In₃Al₂BN₆ in Cm / SevenNet-0 (machine-learned potential) / formation energy per atom: -0.38 eV atom⁻¹
ordered PtIrGe₀.₅Si₁.₅ in Pm / SCAN (remark: doubtful: it includes the strain energy of another functional's geometry) / formation energy per atom: -0.76 eV atom⁻¹